Simulation summary

formula  symmetry  functional  reflectance (450 nm) [%]  reflectance (550 nm) [%]  reflectance (633 nm) [%]  reflectance (650 nm) [%]
Y4SiSe3  Pm-3m  r2SCAN meta-GGA  30  28  29  30
Al2Au2AgLa  P-3m1  r2SCAN meta-GGA  48  51  59  61
Zn6NiBa2  P-3m1  r2SCAN meta-GGA  57  55  59  60
Ni2ZrP2  P-3m1  r2SCAN meta-GGA  43  44  46  46
BaCaZn  I4mm  r2SCAN meta-GGA  50  67  63  61
ZrMgSb2  P-3m1  r²SCAN+rVV10  37  37  40  42
SnAgLa  P-6m2  r2SCAN meta-GGA  41  49  46  47
Au2AgSr3  Cmmm  r2SCAN meta-GGA  39  42  40  41
Zn2AuZr2  C2/m  r2SCAN meta-GGA  50  53  57  57
Nb3B4  Immm  r2SCAN meta-GGA  49  50  51  52
Ga5Ru2Ba2  P4/mmm  r2SCAN meta-GGA  41  36  36  36
Pd6Bi2Te  Immm  r2SCAN meta-GGA  43  50  50  50
ZnBaSi  P6_3/mmc  r2SCAN meta-GGA  36  31  42  44
HoGa3  P63/mmc  r2SCAN meta-GGA  70  69  70  70
Zr2MnFe3  P63/mmc  r2SCAN meta-GGA  55  59  59  59
Ag2Ca5Si2  Cmce  r2SCAN meta-GGA  55  38  43  44
GaPd9Sb2  P4/mmm  r2SCAN meta-GGA  65  65  64  64
Pd8MgY3  R3m  r2SCAN meta-GGA  54  60  57  56
LaZrAl4  F-43m  r2SCAN meta-GGA  62  58  60  59
Ga3RhTi4  P4/mmm  r2SCAN meta-GGA  49  55  59  59
Zn2Au3Nb  P4/mmm  r2SCAN meta-GGA  53  54  56  56
AlHfRh2  P4/mmm  r2SCAN meta-GGA  38  38  50  51
BaSbP  P2_1/m  r²SCAN+rVV10  42  49  52  53
filled skutterudite Ru4BaSb12  -  r2SCAN meta-GGA  55  51  48  48